Ga substituting for Si (next to 2 Ge, 1 Ir and 5 Ni) in Ni3IrGeSi3 [No. 6] (1 in 12) was studied in optB88-vdW, where its density of states within about 0.4 eV of the Fermi energy equals 0.289 states/eV per atom. MoTaS3Te [No. 156] was studied in r²SCAN+D3(BJ)-ATM (remark: doubtful), where its density of states within about 0.4 eV of the Fermi energy equals 0.356 states/eV per atom. Zn substituting for Al (4-fold site) in Al3AuLa [No. 107] (1 in 15) was studied in revPBE, where its density of states within about 0.4 eV of the Fermi energy equals 0.332 states/eV per atom. Co6NbTa [No. 123] was studied in LDA (remark: doubtful: the average over energy may be far from the value at the Fermi level itself, and can even change the other way), where its density of states within about 0.4 eV of the Fermi energy equals 1.153 states/eV per atom. In2Mg5 [No. 12] was studied in PBE, where its density of states within about 0.4 eV of the Fermi energy equals 0.374 states/eV per atom. A neutral N vacancy (next to 3 Ti and 3 V) in Ti2VCN2 [P3m1] (24-atom cell) was studied in r2SCAN, where its density of states within about 0.4 eV of the Fermi energy equals 0.434 states/eV per atom. Fe substituting for Ga (4-fold site) in AlGaNAs [No. 156] (1 in 8) was studied in PBEsol, where its density of states within about 0.4 eV of the Fermi energy equals 0.213 states/eV per atom, its spin polarisation near the Fermi level equals -26.28 %, its net μ_spin per cell equals 1.934 μB and its maximum spin magnetic moment on a single atom equals 1.630 μB. Within SCAN, Te substituting for P (9-fold site) in Co6LiP4 [No. 187] (25% Te) is found to have a density of states within about 0.4 eV of the Fermi energy of 0.598 states/eV per atom. Within PBEsol, Nb substituting for Ti in titanium monosilicide [No. 65] (25% Nb) is found to have a density of states within about 0.4 eV of the Fermi energy of 0.587 states/eV per atom. Sb substituting for Se (next to 2 Sn and 1 Zr) in SnZrSe4 [No. 10] (1 in 16) was studied in r2SCAN, where its density of states within about 0.4 eV of the Fermi energy equals 0.230 states/eV per atom. Within LDA+SOC, AlIn2AsSb2 [No. 156] is found to have a density of states within about 0.4 eV of the Fermi energy of 0.070 states/eV per atom. Within r²SCAN+SOC, C substituting for B in Mo3B2 [No. 127] (1 in 12) is found to have a density of states within about 0.4 eV of the Fermi energy of 0.493 states/eV per atom.